Computed values

Task: estimate the DFT-PBEsol result for LaAgZnAs₂ (space group P3m1).
Answer: calculated band gap 0.3 eV